Computed values

* monoclinic CsRbAg$_{2}$ZrTe$_{4}$ (P2, No. 3), neutral Ag monovacancy (V$_\text{Ag}$) (site 2 of 2), 36-atom host supercell, chemical potentials taken from the elemental phases: PET-OMat-S (machine-learned potential) formation energy 0.94 eV
* orthorhombic Ca-Ni compound Ca$_{2}$Ni(001) slab (Cmcm, No. 63), film thickness 7.9 Å: HSE06 calculated band gap 0.00 eV
* tetragonal YScSb (yttrium scandium antimonide) (P4/nmm, No. 129), (100) surface, film thickness 6.4 Å: r2SCAN+SOC surface energy 1.23 J/m2
* monoclinic Ge$_{7}$SSe$_{2}$Te$_{4}$ (Cm, No. 8), Bi on the Te site (Bi$_\text{Te}$) (site 2 of 4), 1/12 substitution: PET-OMAD-S (machine-learned potential) (remark: doubtful: it relaxed to a cell whose proportions differ from the given one's by over 8%) substitution energy 0.87 eV
* orthorhombic perovskite ZnGeO$_{3}$, Ga on the Ge site (Ga$_\text{Ge}$), 1/8 substitution: r2SCAN substitution energy 1.25 eV
* Ba3GeO5 (P-43m), Ca substituting for Ba, 1 in 12: PBEsol substitution energy -0.14 eV
* orthorhombic Sr$_{2}$RuCo$_{3}$Ge$_{4}$ (strontium ruthenium cobalt germanide) (C222, No. 21), Ir on the Co site (Ir$_\text{Co}$) (site 2 of 3), 1/9 substitution: r2SCAN+rVV10 (remark: doubtful: it includes the strain energy of another functional's geometry) substitution energy -0.93 eV
* orthorhombic Ag$_{2}$BiSbSe$_{4}$(110) slab (Imma, No. 74), film thickness 8.6 Å: SG4 (remark: doubtful: the gap is so narrow that the bands may be crossed or inverted) calculated smallest direct gap 0.858 eV
* monoclinic AuGaS$_{2}$ (gold gallium sulfide) (Cc, No. 9), (010) surface, film thickness 16.8 Å: r2SCAN ionization potential 5.89 eV
* RbBaBr3 (Pmmn), (100) surface, 9.8 Å film: HSE06 ionization potential 6.78 eV
* rhombohedral MgY$_{3}$Sc$_{3}$Se$_{8}$ (magnesium yttrium scandium selenide) (R$\bar{3}$m, No. 166), neutral Y monovacancy (V$_\text{Y}$), 30-atom host supercell: r2SCAN+D3(BJ)-ATM density of states within about 0.4 eV of the Fermi level 0.273 states/eV per atom
* TiNbZn2 (P4/mmm), neutral C interstitial, 32-atom cell, from the pure elements: LDA (remark: doubtful: it includes the strain energy of another functional's geometry) formation energy -0.46 eV
* tetragonal ordered HgSe$_{0.5}$Te$_{0.5}$(110) slab (I$\bar{4}$2d, No. 122), film thickness 4.5 Å: GW (G0W0 from PBEsol) calculated band gap 2.46 eV
* tetragonal Ti-Ni-Zn compound Ti$_{4}$NiZn (P4/mmm, No. 123): SG4 calculated band gap 0.00 eV
* Ti-Ta-Mo compound Ti$_{2}$TaMo$_{3}$, film with its surfaces parallel to the (110) planes, thickness ≈ 9 Å, Nb substituted for the outermost Ti: PBEsol mean distance to the nearest neighbour 2.650 Å, height between the outermost atoms 6.674 Å, distance from a replaced site to the nearest atom of the rest of the film 2.666 Å
* monoclinic Ga$_{5}$AlAs$_{2}$Sb$_{4}$ (Cm, No. 8), neutral interstitial H atom (H$_\text{i}$), 36-atom host supercell, chemical potentials taken from the elemental phases: PBEsol formation energy 1.03 eV